Calculated properties

rock-salt CaO with 1 Zn for Ca in 16 formula units, stress-free, space group I4mm, pseudocubic axes a ≤ b ≤ c; PBEsol on r2SCAN+rVV10 geometries (remark: not checked against measurements; functionals give different space groups); mean Born effective charge of O along a: -2.37 e; mean Born effective charge of O along b: -2.37 e; mean Born effective charge of O along c: -2.37 e